First-principles data

Within r²SCAN, the molybdenum chromium germanide Mo₃Cr₃Ge₂ (#25) is found to have a Drude plasma energy ħΩ_p of 3.94 eV, a vF,rms of 3.80 ×10⁵ m/s, a resistivity–mean free path product (ρλ) of 12.8 ×10⁻¹⁶ Ω m², a minimum plasma energy ħω_p of 3.63 eV, a plasma frequency along the direction where it is highest of 4.32 eV and a ρ0λ along the best axis of 11.3 ×10⁻¹⁶ Ω m².

Within r²SCAN, the Hf-Ta-W compound HfTa₅W₆ (#71) is found to have a zz component of the Hf electric-field-gradient tensor in its principal axis system of -2.03 ×10²¹ V/m², a η of the EFG at Hf of 0.98, an unsigned quadrupole coupling constant (QCC) of Hf of 165 MHz and a max. NQR freq. (Hf) of 31.7 MHz.

Within r²SCAN, the Mn-Pt-Au compound MnPt₂Au (#123) is found to have a theoretical VBM–CBM gap of 0.00 eV.

Within r²SCAN, AuSr₂O₂F (#166) is found to have a bulk elastic modulus of 58 GPa.

the lanthanum manganese rhodium phosphide LaMnRhP₂ (#119) was studied in r²SCAN (remark: metallic, and in good metals electrons carry most of the heat), where its Pugh ratio (K/G) equals 2.50, its longitudinal sound velocity vL equals 4.80 km s⁻¹, its shear-wave speed cs equals 2.45 km s⁻¹, its mean sound velocity vm equals 2.75 km s⁻¹, its θ_Debye equals 313 K and its theoretical minimum κL equals 0.79 W/(m·K).

the yttrium zinc germanide YZn₂Ge₂ (#63) was studied in r²SCAN, where its average Bader charge of Y equals 1.62 e, its average Bader charge of Zn equals 0.00 e and its average Bader charge of Ge equals -0.81 e.

Within r²SCAN, PtCuLa₄Ba₂O₁₀ (#65) is found to have a hole effective density of states (Nv) at 300 K of 3.2e+20 cm⁻³, a spacing between the uppermost valence band and the next one of like spin of 0.01 eV and an energy separation between the spin-up and spin-down valence-band maxima of 0.06 eV.

Within r2SCAN+rVV10, Ge₂P₂S₆ (#7) is found to have a Pugh ratio (K/G) of 1.46, a longitudinal sound velocity vL of 3.41 km s⁻¹, a shear-wave speed cs of 2.04 km s⁻¹, a mean sound velocity vm of 2.26 km s⁻¹, a θ_Debye of 237 K and a theoretical minimum κL of 0.52 W/(m·K).

Within r²SCAN, SrS3O10 (P21/c) is found to have a hole eff. mass (10° from bc-plane normal) of 7.7 m_e and a hole effective mass along the b axis of 14 m_e.

Within r2SCAN+U, NiCo₂Mn₃P₆O₂₄ (#1) is found to have an elastic modulus c11 of 214 GPa, an elastic modulus c12 of 90.4 GPa, an elastic modulus c13 of 86.9 GPa, an elastic modulus c22 of 214 GPa, an elastic modulus c23 of 79.7 GPa and an elastic modulus c33 of 218 GPa.

the V-Ru-Pt compound V₅Ru₆Pt (#71) was studied in r²SCAN, where its real dielectric function ε1(633 nm) equals 8.7 and its imaginary permittivity ε″ at 633 nm equals 48.

Within r²SCAN, LaCeS2F2 (P4mm) is found to have a CBM effective mass of 0.48 m_e.

Within r²SCAN, skutterudite Os₄NdSb₁₂ is found to have an interband imaginary permittivity ε″ at 0.5 eV of 8.0, an interband imaginary permittivity ε″ at 0.75 eV of 2.2, an interband imaginary permittivity ε″ at 1 eV of 3.6, an interband imaginary permittivity ε″ at 1.25 eV of 20, an interband imaginary permittivity ε″ at 1.5 eV of 17 and an interband imaginary permittivity ε″ at 2 eV of 16.

K₂CuSe₂O₈ (#2) was studied in r2SCAN+U, where its E above hull equals 0.0 meV/atom and its ρ equals 3.06 g/cm³.

Within r2SCAN+rVV10, YCBr (C2/m) is found to have a real dielectric function ε1(633 nm) of 1.6 and an imaginary permittivity ε″ at 633 nm of 0.48.

Within HSE06, the cesium strontium tin chloride Cs₂SrSnCl₆ (#225) is found to have a theoretical Eg (direct) of 4.39 eV, a theoretical band gap with SOC of 4.30 eV and a theoretical minimum direct band gap with spin-orbit coupling of 4.30 eV.